Simulation summary

- pristine (0001) facet of β-phase Si3N4, N atom (bonded to 2 C and Ta; one of 3 alike) of intact adsorbed Ta(NMe2)5, adsorption density 0.67 nm⁻²: r²SCAN ΔSCF on r²SCAN+rVV10 geometries (remark: its lab check passed, but had no case like this; the surface is metastable, as it has a lower form; at best metastable, as a reacted form is lower) N 1s core ionization energy (relative to the vacuum level of the surface with no adsorbate, calibrated using one experimental peak) 404.12 eV, EB(N 1s) − EB(substrate N 1s) 1.49 eV, initial-state N 1s chemical shift referenced to the substrate signal 1.64 eV, core-hole screening contribution to the N 1s BE shift relative to the substrate signal -0.15 eV